First-principles data

Compound & Symmetry & System & Theory & Remark & Result \\
\hline
TaPd6Bi & P4/mmm, no. 123 & - & HSE06 & - & mean density of states in a window of roughly ±0.2 eV centred on E_F 0.489 states/eV per atom \\
TaVCo3Cu & R3m, no. 160 & - & HSE06 & doubtful: the cells may be in different spin or electronic states, so their differences needn't come from the stated change & mean density of states in a window of roughly ±0.2 eV centred on E_F 0.300 states/eV per atom \\
CoIn2 & Fm-3m, no. 225 & keeping the PdIn2 lattice & PBEsol & - & mean density of states in a window of roughly ±0.2 eV centred on E_F 0.888 states/eV per atom; ⟨v_F⟩ 4.712 10⁵ m/s; G_Hill 30.64 GPa; VRH Young's modulus 76.49 GPa; single-crystal elastic constant C11 95.87 GPa; single-crystal elastic constant C12 28.03 GPa \\
MgGa & C2/m & +0.8% uniaxial strain along [001] & PBEsol & - & mean density of states in a window of roughly ±0.2 eV centred on E_F 0.381 states/eV per atom; ⟨v_F⟩ 10.72 10⁵ m/s; uniaxial stress (tension positive) 0.632 GPa \\
Cu5Zn4Ga & P4/mmm, no. 123 & keeping the Cu5Zn4Sn lattice & BEEF-vdW & - & mean density of states in a window of roughly ±0.2 eV centred on E_F 0.258 states/eV per atom \\
Ba2IrO6 & Fm-3m, no. 225 & +4.5% biaxial strain in (110), no Poisson relaxation & HSE06 & doubtful: the cells may be in different spin or electronic states, so their differences needn't come from the stated change & mean density of states in a window of roughly ±0.2 eV centred on E_F 0.487 states/eV per atom; strain energy E_s 20.79 meV/atom; mean biaxial stress (tension positive) 4.290 GPa \\
PtPd3Ni4 & I4/mmm, no. 139 & biaxially strained by -3% in the (001) plane & TM & - & mean density of states in a window of roughly ±0.2 eV centred on E_F 1.305 states/eV per atom; spin polarisation near the Fermi level -71.62 %; largest atomic spin magnetic moment 0.794 Bohr magnetons \\
YScTe & P4/nmm, no. 129 & - & HSE03 & - & mean density of states in a window of roughly ±0.2 eV centred on E_F 0.679 states/eV per atom \\
ordered Sc0.5In0.5BN2 & P4/mmm, no. 123 & - & LDA & - & mean density of states in a window of roughly ±0.2 eV centred on E_F 0.205 states/eV per atom \\
Zn3N2 & R-3c, no. 167 & - & WC & - & mean density of states in a window of roughly ±0.2 eV centred on E_F 0.050 states/eV per atom \\
Ti2V2C3 & C2/m & -0.75% biaxial strain in the (001) plane & PBEsol & - & mean density of states in a window of roughly ±0.2 eV centred on E_F 0.405 states/eV per atom; strain energy E_s 1.860 meV/atom; mean biaxial stress (tension positive) -3.668 GPa \\
NbV5 & P-3m1, no. 164 & +2% strain along [0001], no Poisson relaxation & PBEsol & - & mean density of states in a window of roughly ±0.2 eV centred on E_F 1.680 states/eV per atom; strain energy E_s 3.826 meV/atom; uniaxial stress (tension positive) 4.382 GPa \\
CoWAs2 & P63/mmc, no. 194 & - & SOGGA11 & - & mean density of states in a window of roughly ±0.2 eV centred on E_F 0.569 states/eV per atom \\
FePt2Ni6 & C2/m, no. 12 & - & HSE06 & - & mean density of states in a window of roughly ±0.2 eV centred on E_F 0.393 states/eV per atom; spin polarisation near the Fermi level -40.15 %; largest atomic spin magnetic moment 3.473 Bohr magnetons \\
MoRhNiAg & P4mm, no. 99 & - & PBEsol & - & mean density of states in a window of roughly ±0.2 eV centred on E_F 1.284 states/eV per atom; ⟨v_F⟩ 2.576 10⁵ m/s \\
CrCo2PtN & P4/mmm, no. 123 & - & PBEsol & - & mean density of states in a window of roughly ±0.2 eV centred on E_F 1.312 states/eV per atom; spin polarisation near the Fermi level 9.40 %; largest atomic spin magnetic moment 1.431 Bohr magnetons; magneto-crystalline anisotropy energy per atom (positive values indicate an easy axis) 1.300 meV/atom; magnetocrystalline anisotropy energy per unit volume (positive values favor an easy axis) 19.48 MJ/m³ \\